Simulation summary

Formula & Symmetry & System & Functional & Remark & Static dielectric constant ε_0 & observed \\
\hline
monoclinic Mg₄TaNbN₆ & Cm, no. 8 & pressurized to 7.5 GPa & r2SCAN meta-GGA & - & 27 & - \\
tetragonal ZnSe & P4₂/mnm, no. 136 & - & DFT (PBEsol) & - & 10 & ZnSe (F-43m): static permittivity 8.66 \\
orthorhombic SiGe₂ & C222₁, no. 20 & - & DFT (PBEsol) & doubtful & 31 & - \\
rhombohedral KAg₂BiCl₆ & R3̄, no. 148 & - & DFT (PBEsol) & - & 10 & - \\